Computed values

Crystal  Space group  Theory  Remark  Computed band gap [eV]
Cs2YbBr3Cl  Immm, no. 71  r2SCAN  4f levels left out  5.24
Sc10Sb3As5Se2  Pm, no. 6  r2SCAN  -  0.00